Simulation summary

## hexagonal BN, hydrogen–carbon complex (H_{i}–C_{B}), at the measured lattice, charge +1, spin 1/2, about C3v symmetry, nucleus: B with 3 N at 1.44 to 1.47 Å, 2.37 Å from the atom with the most spin, mean of 3 alike
DD-PBE0 on HSE06 geometries results
remark: this charge is never the stable one
isotropic ¹¹B hyperfine coupling constant: -2.80 MHz
axial part b of the boron-11 hyperfine tensor (where A∥ = a + 2b): 0.76 MHz
boron-11 quadrupole coupling constant (QCC): 3.72 MHz
site spin magnetisation (Voronoi-cell integration): 0.003 electrons